{"formula": "Nb", "sg": "Im-3m", "case": "Ti on Nb's site at the 1/2⟨111⟩ screw dislocation, dislocation with b = 1/2⟨111⟩ lying along ⟨111⟩, defect–image distance 8.5 Å along the line", "xc": "DFT-PBEsol", "shortest interatomic distance to Ti at the core [Å]": 2.73, "q_Löwdin(Ti) at the dislocation core [e]": 0.37, "distance from the dislocation core center to the most stable site [Å]": 1.4, "excess Voronoi volume of its most stable site in the clean dislocation core [%]": 2.8}